First-principles data

Ag impurity at the hcp Ru (11-24)[1-100] symmetric tilt GB, segregant areal density 1.55 nm^-2 by RPBE (remark: the same calculation in r2SCAN missed its lab check) => min. E_seg, E(most stable segregation site) − E(most stable site in bulk Ru) -1.19 eV